At the DFT-HSE06 level, the lithium-yttrium pair (Li_Al–Y_Al) in wurtzite AlN (space group P6_3mc) (charge -1, spin 1/2, about Cs symmetry, nucleus: Al with 4 N at 1.84 to 1.91 Å, 4.67 Å from the atom with the most spin, mean of 2 alike) (remark: the isotropic part lacks core polarization) shows a smallest-magnitude principal component of A(²⁷Al) of 0.61 MHz, an aluminum-27 A-tensor principal value ranked second by magnitude of 0.77 MHz and a ²⁷Al principal hyperfine constant Aii (largest in magnitude) of 3.60 MHz.